DFT results

With PBEsol on r²SCAN+rVV10 geometries, we obtain for a short-circuited metal-ferroelectric-metal capacitor with (001)-oriented Pca21 Hf0.5Zr0.5O2 and RuAl(110) electrodes (8 cation planes thick, ordered alloy, CsCl-type RuAl strained to fit the film, abrupt single-domain model, polarization counted from cubic fluorite, with 1 O added for each outermost cation at its top interface, polarized toward the top interface) (remark: not checked against measurements; includes any change in the interface's reconstruction) an energy relative to the stoichiometric interface (O2 reference at 0 K, uncorrected) of -3.58 eV per O added.

With PBEsol with a finer k-mesh on r²SCAN+rVV10 geometries, we obtain for the short-circuited Ru(0001)/Pca2_1-HfO2(111)/Ru(0001) heterostructure (6 cation planes thick, hcp Ru strained to fit the film, abrupt single-domain model, polarization counted from cubic fluorite, with 1/2 O added for each outermost cation at its top interface, polarized toward the top interface) (remark: not checked against measurements; includes any change in the interface's reconstruction) an energy relative to the stoichiometric interface (O2 reference at 0 K, uncorrected) of -3.09 eV per O added.

With PBEsol on r²SCAN+rVV10 geometries, we obtain for the short-circuited W(110)/Pca2_1-ZrO2(001)/W(110) heterostructure (8 cation planes thick, bcc W strained to fit the film, abrupt single-domain model, polarization counted from cubic fluorite, with 1/2 O added for each outermost cation at its top interface, polarized toward the top interface) (remark: not checked against measurements; includes any change in the interface's reconstruction) an energy relative to the stoichiometric interface (O2 reference at 0 K, uncorrected) of -4.04 eV per O added.

With spin-polarized r²SCAN+rVV10 on geometries relaxed without spin, we obtain for an MFM capacitor at V = 0 (film: Pca21 Hf0.5Zr0.5O2 (001), both electrodes: RuO2 (100) with O termination) (8 cation planes thick, ordered alloy, rutile RuO2 strained to fit the film, abrupt single-domain model, polarization counted from cubic fluorite, with 1/2 O added for each outermost cation at its top interface, polarized away from the top interface) (remark: not checked against measurements; the film became distorted at an interface; the reference film became distorted at an interface; includes any change in the interface's reconstruction) an energy relative to the stoichiometric interface (O2 reference at 0 K, uncorrected) of 0.58 eV per O added.